Simulation summary

| Compound | System | Functional | Remark | Short lattice constant of the pseudocubic cell [Å] | Intermediate axis length of the pseudocubic unit cell [Å] | Maximum pseudocubic lattice parameter [Å] |
|---|---|---|---|---|---|---|
| P42/nmc tetragonal HfO2, Al on 6.25% of cation sites, compensating O vacancies on 1.56% of O sites | -1% biaxial strain relative to the polar phase's (001) plane, lowest-energy orientation for this phase, one Hf30Al2O63 SQS cell | r²SCAN+rVV10 | not checked against measurements; the tetragonal cell is distorted, and is tetragonal only on average | 4.948 | 5.082 | 5.171 |
| non-polar Pbcn phase of HfO2 with 6.25% of the cations replaced by Te | fully relaxed Hf30Te2O64 supercell, one special quasi-random structure | DFT (PBEsol) | not checked against measurements | 4.927 | 5.218 | 5.717 |